RPBE//r²SCAN+rVV10 predicts that the etch step (*O)3Si(OH) + H2O(g) → (*O)2Si(OH)2 + *OH (H2O breaking the Si-O back bond) on α-quartz SiO$_{2}$(10$\bar{1}$0) at 7.6 vicinal silanol groups/nm² (simulation cell of 1.31 nm²) (remark: not checked against measurements) has an initial-state adsorption energy E$_{ad}$ (negative for binding) of -0.27 eV, an energy of reaction (infinitely separated reactants to product) of 0.48 eV and a reaction energy at the most favourable site found (product relative to separated reactants) of 0.33 eV.